{"formula": "Mg-doped rock-salt CaO (4 Mg replacing Ca in 16 formula units)", "case": "SG Cm, 1 SQS, stress = 0, pseudocubic a ≤ b ≤ c", "xc": "GGA-PBEsol", "remark": "the same calculation in PBEsol on the r2SCAN+rVV10 structure missed its lab check", "high-frequency dielectric constant along a": 3.77, "high-frequency dielectric constant along b": 3.77, "clamped-ion dielectric constant in the c direction": 3.78}
{"formula": "CaTiO3 perovskite (1 W_Ti + 1 Ca vacancy per 8 f.u.)", "case": "zero-stress geometry in P1, lowest-energy atomic arrangement found, axes chosen so that apc ≤ bpc ≤ cpc", "xc": "PBEsol on r2SCAN+rVV10 geometries", "remark": "this method missed its lab check", "high-frequency dielectric constant along a": 6.20, "high-frequency dielectric constant along b": 6.10, "clamped-ion dielectric constant in the c direction": 6.20}
{"formula": "Zr- and O-deficient SrZrO3 perovskite (1 V_Zr and 2 V_O in 8 formula units)", "case": "zero-stress geometry in P1, lowest-energy atomic arrangement found, axes chosen so that apc ≤ bpc ≤ cpc", "xc": "PBEsol on r2SCAN+rVV10 geometries", "remark": "this method missed its lab check; the perovskite cell is partly reconstructed", "high-frequency dielectric constant along a": 4.18, "high-frequency dielectric constant along b": 4.19, "clamped-ion dielectric constant in the c direction": 4.15}